Calculated properties

Nb2PtNi (P21/m) by DFT (PBEsol) (remark: doubtful) → mean density of states in a window of roughly ±0.2 eV centred on E$_F$ 0.910 states/eV per atom
rhombohedral Cr$_3$Ti$_4$C$_2$N$_5$ (R3m) by DFT (r2SCAN) → mean density of states in a window of roughly ±0.4 eV centred on E$_F$ 0.395 states/eV per atom, spin polarization around the Fermi energy 27.99 %, max. atomic spin moment m$_s$ 2.675 μ_B
cubic TaTiBa$_2$O$_6$ (Fm$\bar{3}$m) by DFT (r2SCAN) → mean density of states in a window of roughly ±0.2 eV centred on E$_F$ 0.226 states/eV per atom
rhombohedral TiCo$_2$NiO$_6$ (R3) by PET-OMat-S (machine-learned potential) → shear modulus (VRH average) 90.89 GPa, VRH Young's modulus 234.5 GPa, elastic constant C$_{11}$ 313.6 GPa, elastic constant C$_{12}$ 143.5 GPa, elastic constant C$_{13}$ 126.2 GPa, elastic constant C$_{33}$ 267.2 GPa
triclinic C$_{26}$H$_{12}$F$_6$N$_2$S$_4$ (P$\bar{1}$) by rev-vdW-DF2 → calculated bandgap 1.40 eV
monoclinic Sn$_2$Sr (C2/m) by hybrid DFT (HSE06) → calculated bandgap 0.00 eV
orthorhombic CoW$_5$ (Cmmm), -2.25% strain along [100], no Poisson relaxation by BEEF-vdW → mean density of states in a window of roughly ±0.2 eV centred on E$_F$ 0.811 states/eV per atom, spin polarization around the Fermi energy -29.42 %, max. atomic spin moment m$_s$ 1.271 μ_B
tetragonal Bi$_2$NiRuZr$_2$ (I$\bar{4}$2d) by optB88-vdW → calculated bandgap 0.42 eV
Ca3AsClBr2 (P4/mmm) by DFT (r2SCAN) → ΔE$_f$ -2.18 eV per atom
V5MnOs4 (P4/mmm) by hybrid DFT (HSE06) (remark: doubtful: it includes the strain energy of another functional's geometry) → ΔE$_f$ -0.20 eV per atom
triclinic Li$_2$HPSe$_4$ (P1) by GW (G0W0 from r²SCAN) → calculated bandgap 3.30 eV
cubic CuV$_3$N (Pm$\bar{3}$m) by RPA@PBEsol (remark: doubtful: it includes the strain energy of another functional's geometry) → ΔE$_f$ -0.46 eV per atom